Simulation summary

At the HSE level, cubic Al3 Cd1 Li1 P4 in P4̄3m shows a calculated smallest direct gap of 2.36 eV and a calculated energy gap including spin-orbit interaction of 2.33 eV.

At the r²SCAN level, tetragonal Ba2 C3 Gd2 I1 Si6 W6 in P4/mmm shows an incompressibility of 96 GPa.

According to r2SCAN+rVV10, trigonal ordered K₁.₅Na₀.₅TeO₃ in P3̄ has an interband spacing to the next-higher band at the electron band edge of 1.49 eV, a minimum splitting between the top two valence bands near the VBM of 0.11 eV, a minimum eigenvalue of the hole effective-mass tensor of 3.97 m₀, a m_h* along the heaviest direction of 13.36 m₀, an energy separation between the VBM and the opposite-spin valence band edge of 0.00 eV and an energy separation between the highest and second-highest valence bands at the VBM k-point of 0.29 eV.

At the r²SCAN level, tetragonal Cu1 Na1 O1 in I4/mmm shows an incompressibility of 52 GPa.

According to r²SCAN, the (001) facet of orthorhombic Cu1 Mn2 Te6 in Pbca (slab: large) has a meta-GGA (r2SCAN) adsorption energy for *H of 0.66 eV, an adsorption energy of CO calculated with the r²SCAN functional of -0.24 eV and a difference in adsorption energy (H minus CO) at the r2SCAN level of 0.91 eV.

According to r2SCAN+rVV10, the (010) surface of Mg2TeS in Pna21 has a surface formation energy of 0.56 J/m2.

According to HSE, monoclinic F12 Ge1 Zn5 in C2/m has a volume per atom of 12.4 A^3/atom.

According to r²SCAN, Ta6In3C4 in P-3m1 has a net magnetic moment μ of 0.00 μB/atom.